Simulation summary

Compound	Symmetry	Case	Theory	Result
Ca$_{2}$RhIn$_{3}$(10$\bar{1}$0) slab	P6$_{3}$/mmc	15.3 Å thin film	PET-OMat-S (machine-learned potential)	surface energy 0.59 J/m²
C54 TiSi$_{2}$	-	substitutional Rh impurity at the Ti site (RhTi), 12.5% Rh doping	r²SCAN	average DOS within approximately ±0.4 eV of the Fermi level 0.372 states/eV per atom